First-principles data

When Mg₃HfTi₂N₆ [C2/m] is calculated with PBEsol, the lowest zone-center optical phonon frequency (negative if imaginary) is 62.77 1/cm.
We ran PBEsol on Sr₂LaF₈ [Immm] and found that its lowest zone-center optical phonon frequency (negative if imaginary) is 57.01 1/cm.
We ran PET-OMAD-S (machine-learned potential) on SrRuSi2 [P21/m] and found that its lowest zone-center optical phonon frequency (negative if imaginary) is 98.63 1/cm.
We ran PBEsol on In₂SbTe [P4/mmm] and found that its lowest zone-center optical phonon frequency (negative if imaginary) is 21.22 1/cm.
When Y₃Te₂S₂ [C2/m] is calculated with PET-OMat-S (machine-learned potential), the lowest zone-center optical phonon frequency (negative if imaginary) is 61.09 1/cm.
We ran PET-OMat-S (machine-learned potential) on Ti₂Pd₂GaBi [I4̄2d] and found that its lowest zone-center optical phonon frequency (negative if imaginary) is 76.92 1/cm.
We ran PBEsol on MgCdHg₃S₅ [R3m] and found that its lowest zone-center optical phonon frequency (negative if imaginary) is 19.89 1/cm.
When V₃Mo [Cmcm] is calculated with PBEsol, the lowest zone-center optical phonon frequency (negative if imaginary) is 181.7 1/cm.
When BiSb3Se6 [P21/m] is calculated with MACE-MPA-0 (machine-learned potential), the lowest zone-center optical phonon frequency (negative if imaginary) is 17.57 1/cm.
We ran MACE-MPA-0 (machine-learned potential) on Ag₂Cu₇ [I4/mmm] and found that its lowest zone-center optical phonon frequency (negative if imaginary) is 51.03 1/cm.
We ran SevenNet-0 (machine-learned potential) on Y₆Bi₅Te [C2/m] and found that its lowest zone-center optical phonon frequency (negative if imaginary) is 21.64 1/cm.
When In4GaP3As2 [Imm2] is calculated with PET-OMAD-S (machine-learned potential), the lowest zone-center optical phonon frequency (negative if imaginary) is 45.77 1/cm.